{"formula": "α-cristobalite SiO2(101) surface with 4.9 single silanol groups/nm²", "case": "reaction Sn-O-H* + AlMe3 → Sn-O-AlMe2* + CH4 (next cycle's ligand exchange; following O-H* + SnCl4 → O-SnCl3* + HCl and then O-SnCl3* + H2O → O-SnCl2(OH)* + HCl and then O-SnCl2(OH)* + H2O → O-SnCl(OH)2* + HCl and then O-SnCl(OH)2* + H2O → O-Sn(OH)3* + HCl; the grafted Sn is bonded to one O and one OH of the surface), 1.63 nm² supercell", "xc": "HSE06-D3(BJ)//r2SCAN+rVV10", "remark": "r2SCAN+rVV10 missed its lab check on barriers; the starting surface has a lower form", "activation barrier (from the adsorbed state) [eV]": 0.61, "transition-state energy (relative to the separated reactants) [eV]": -0.75, "reverse barrier (from the adsorbed products) [eV]": 1.89}
{"formula": "elementary step HCOOH* → CHOH* + O* on the Rh(111) surface precovered by 2.5 Me-amd nm⁻²", "case": "1.57 nm² cell, Me-amd: N,N'-dimethylacetamidinate", "xc": "harmonic transition-state theory on optB88-vdW//rev-vdW-DF2", "remark": "the same calculation in rev-vdW-DF2 missed its lab check on clean surfaces' barriers; the barrier may be too high, as the path starts above the reactants' lowest state; any barrier to entering the layer is left out", "log10 of the reaction probability per collision from the gas (300 °C, if the layer doesn't block it)": -5.4}
{"formula": "surface reaction RuCl2(CO)3_ads → RuCl2(CO)2_ads + CO_ads on Ru(0001) with a Cl precoverage of 3.9 × 10¹⁴ atoms/cm²", "case": "surface cell area 1.02 nm²", "xc": "harmonic transition-state theory on r2SCAN+rVV10//rev-vdW-DF2", "remark": "the same calculation in rev-vdW-DF2 missed its lab check on clean surfaces' barriers; the saddle has no imaginary mode on a rigid slab; the layer rearranges into a higher form than its reference, and a lower one may exist; any barrier to entering the layer is left out; may be too fast, as any rise to the separated fragments isn't counted", "log10 of the reaction probability per collision from the gas (300 °C, if the layer doesn't block it)": 0.0}
{"formula": "Cu on Al sites at the coincidence-matched interface of N-terminated wurtzite AlN(000-1) with Al3Sc(111)", "case": "one solute atom per 1.16 nm², with AlN strained 3.2% and 3.2% to fit a 4:13 surface-cell match at 13.9° rotation", "xc": "PBEsol", "remark": "the same calculation in r2SCAN missed its lab check; an idealized interface, with no sites tried inside the AlN; the conductor would break within itself first; the fracture surfaces are metastable", "Rice-Wang change in the work of separation per solute atom (negative if embrittling) (solute on the Al3Sc fracture surface) [eV]": 0.10}
{"formula": "clean (010) surface of the β polymorph of Ga2O3", "case": "band of the rock of CH3 bonded to N (the 2nd highest in wavenumber of 3 such; one mode per cell) at the reacting site after the step SiMe3(NMe2) → SiMe3* + NMe2*, cell area 1.4 nm²", "xc": "PBEsol", "remark": "not checked against measurements; the product may have lower forms", "infrared intensity (per cell, field normal to the surface) [km/mol]": 0.0}
{"formula": "o-hafnium oxide", "sg": "Pca21, No. 29", "case": "complex of a N-on-O substitution and a N-on-O substitution (N_{O}–N_{O}), charge +1, spin 1/2, on the O site with 3 Hf at a mean 2.10 Å and the O site with 3 Hf at a mean 2.10 Å, about C1 symmetry, nucleus: Hf with 6 O at 2.10 to 2.31 Å and 1 N at 2.17 Å, 3.04 Å from the atom with the most spin", "xc": "HSE06", "remark": "the electron may be partly the host's own; the isotropic part lacks core polarization", "principal ¹⁷⁷Hf hyperfine value (smallest in size) [MHz]": 76.1, "principal ¹⁷⁷Hf hyperfine value (middle in size) [MHz]": 76.8, "principal ¹⁷⁷Hf hyperfine value (largest in size) [MHz]": 96.9}
{"formula": "amorphous InGaZnO_x (In/Ga/Zn molar ratio 1/4/1)", "case": "Ga atom (bonded to 5 O at 1.84 to 2.22 Å), defect-free quenched configuration #4", "xc": "r²SCAN", "remark": "such values missed their lab check; a learned potential made the glass", "quadrupole coupling C_Q of ⁷¹Ga [MHz]": -6.5, "field-gradient asymmetry η": 0.84}
{"formula": "otherwise H-covered Si(001)-2×1", "case": "band of the antisymmetric Ge-H stretch of GeH3 bonded to Sn (2 modes per cell) at the reacting site after the step Ge2H6(g) → GeH3* + GeH3* (at the two atoms of one dimer (bare Si and bare Sn)), 2.4 nm² cell", "xc": "r2SCAN+rVV10", "remark": "not checked against measurements; the product may have lower forms", "infrared intensity (per cell, field normal to the surface) [km/mol]": 11}